First-principles data

TASK predicts that interstitially incorporated H close to where the HfO<sub>2</sub>/SiO<sub>2</sub> stack meets a strained Si<sub>0.5</sub>Ge<sub>0.5</sub>(001) layer pseudomorphic to Si (a-SiO<sub>2</sub>, 1.3 Å from interface 1 = upper Si<sub>0.5</sub>Ge<sub>0.5</sub>(001) surface in contact with SiO<sub>2</sub>, 1-fold Si-bonded in the +1 state, 1-fold in the -1 state) (remark: one site in one model; one charge is only metastable; its rebonding leaves an atom further out short of a bond; the same calculation in HSE06 missed its lab check) has a transition level above valence band of Si0.5Ge0.5 (0/-1) of -0.38 eV.

HSE06 ΔSCF on r2SCAN geometries predicts that a Zn atom (neighbours O at 1.93, 1.98, 2.00 and 2.40 Å; H at 1.69 Å; nearest metal Ga at 2.92 Å; 1.69 Å from the defect) at interstitial H (charge -1; as H on metal; nearest metals Zn at 1.7 Å, In at 1.8 Å, Ga at 2.8 Å, In at 3.3 Å and In at 3.4 Å) in amorphous In-Ga-Zn-O (In:Ga:Zn = 4:1:1) (remark: not checked against measurements; a learned potential made the glass; usually not the lowest form at this charge; without the cell's charged background, about 0.2 eV higher per unit of positive charge) has a core-level Zn 2p binding-energy shift (relative to its element's mean in the defect-free film) of 0.35 eV.

r2SCAN gives a Zn atom (bonded to 4 O; 3.89 Å from the defect) at an O vacancy (charge +2; the missing O was bonded to 3 In and 1 Zn; nearest metals In at 2.3 Å, In at 2.5 Å, In at 2.6 Å, In at 2.8 Å and Zn at 2.9 Å) in a-In-Zn-O (cation ratio In:Zn = 2:1) (remark: not checked against measurements; a learned potential made the glass; includes a lasting rearrangement of the glass; without the cell's charged background, about 0.2 eV higher per unit of positive charge; with the core hole its sign may differ) an initial-state Zn 1s binding-energy shift (relative to its element's mean in the defect-free film) of 0.25 eV and an initial-state Zn 1s binding-energy shift (relative to the same atom without the defect) of -0.27 eV.

r2SCAN gives oxygen vacancy (V_O) in the vicinity of the SiO<sub>2</sub>/Si(110) interface (4.3 Å into the a-SiO<sub>2</sub> layer from interface 1, bonded to 2 Si, E<sub>F</sub> at E<sub>V</sub>(Si), reference: O<sub>2</sub> molecules) (remark: one site in one model; not checked against measurements) a formation energy (charge +2) of 8.86 eV, a formation energy (charge +1) of 8.23 eV and a formation energy (charge 0) of 5.58 eV.

optB88-vdW//rev-vdW-DF2 predicts that the reaction SiH2I2* → SiH2I* + I* on Si-terminated IrSi(011) (axes b < a < c) precovered with 2.5 CH2CHCH2 per nm² (1.57 nm² cell) (remark: the same calculation in rev-vdW-DF2 missed its lab check on clean surfaces' barriers; the saddle is mainly another motion than the bond's breaking) has a reverse activation barrier from the separately adsorbed products of 2.65 eV.

rev-vdW-DF2 with HSE06 band edges predicts that a Cr atom occupying a Pb lattice site in antiferroelectric PbZrO<sub>3</sub> (site 4g, CN = 4 (O), d<sub>avg</sub> = 2.50 Å, Δμ<sub>i</sub> = 0 vs. the pure elements) (remark: not checked against measurements) has a formation energy with Fermi level in mid gap of 0.05 eV and a most stable charge with Fermi level in mid gap of 1 e.

PBEsol ΔSCF on r2SCAN+rVV10 geometries predicts that an N atom (in C16H40N4Ta, which has no bond to the surface; bonded to 2 C and Ta; one of 2 alike) of reacted Ta(NtBu)(NEt2)3 (turned into C16H40N4Ta (with H from the slab, with no bond to the surface)) on 1 ML H(fcc)/Ru(0001) (surface coverage 0.63 nm⁻²) (remark: its lab check passed, but had no case like this; other products may be lower; the hole is probably overscreened in this small cell; a charge-transfer final state, so the main line may lie higher) has a core-level N 1s binding energy (from the Fermi level, calibrated to one measured line) of 398.88 eV.

rev-vdW-DF2 predicts that the band of the Ru-C stretch of CH bonded to two C and Ru (mixed with the antisymmetric Hf-O stretch of O bonded to three Hf and Ru; symmetric Hf-O stretch of O bonded to two Hf and Ru; one mode per cell) at the reacting site after the step O-H* + RuCp2 → O-Ru(C5H5)* + CpH on hydroxylated (-111)-oriented monoclinic HfO<sub>2</sub> surface with 2.3 × 10¹⁴ terminal and 2.3 × 10¹⁴ bridging OH per cm² (1.3 nm² supercell) (remark: the product may have lower forms) has a mean length of the stretching bonds of 2.151 Å.

HSE06-D3(BJ)//r2SCAN+rVV10 predicts that the reaction Ga* + 3 F* + 2 HCOOH(g) → Ga vacancy + GaF(HCOO)2(g) + 2 HF(g) at a top Ga atom (originally bonded to 6 F) on hexacoordinate site on the (01-12) face of GaF<sub>3</sub> (surface unit cell of 2.01 nm²) (remark: r2SCAN+rVV10 missed its lab check on which materials etch) has an overall reaction energy per atom removed of 3.57 eV.

r2SCAN gives a pair made of an interstitial O atom and a B atom occupying a Ge lattice site in zinc blende Si<sub>0.5</sub>Ge<sub>0.5</sub> (an ordered alloy, charge -1, Cs symmetry, local vibrational mode: the 3rd highest of 11, an asymmetric Si-B-Si stretch) a harmonic wavenumber of 599 cm-1, a harmonic wavenumber (64-site cell, one k-point) of 605 cm-1 and a harmonic wavenumber (¹⁰B in place of ¹¹B at the defect's B) of 623 cm-1.

HSE06 ΔSCF on r2SCAN+rVV10 geometries predicts that a Ga atom (in C2H7GaNO; bonded to O and N, and to 2 O of the surface) of the adsorbed product of the step O-Ga(NMe2)2* + H2O → O-Ga(NMe2)(OH)* + HNMe2 (earlier: Ga(NMe2)3 monomer binds at O-H and loses NMe2 as HNMe2) on hydroxylated wurtzite ZnO(0001) surface with 5.6 OH per nm² in bridge sites (surface coverage 0.92 nm⁻²) (remark: its lab check passed, but had no case like this; the slab has an unscreened polarization field; the slab's own field lowers the top's lines by roughly 0.2 eV against the substrate's; its calibration, in a metal, may not carry over; the product may have lower forms) has a core-level Ga 2p3/2 binding energy (from the vacuum level of the adsorbate-free surface, calibrated to one measured line) of 1119.91 eV.

DD-PBE0 on HSE06 geometries gives a pair made of a F atom occupying an O lattice site and a B atom occupying a Si lattice site in hafnon (HfSiO<sub>4</sub>) (charge -1, spin 1/2, about Cs symmetry, nucleus: Si with 4 O at 1.65 to 1.70 Å, 2.55 Å from the atom with the most spin) (remark: this charge is never the stable one; the isotropic part lacks core polarization) an isotropic ²⁹Si hyperfine coupling a of -124 MHz and an axial ²⁹Si hyperfine coupling b (A∥ = a + 2b) of -16.3 MHz.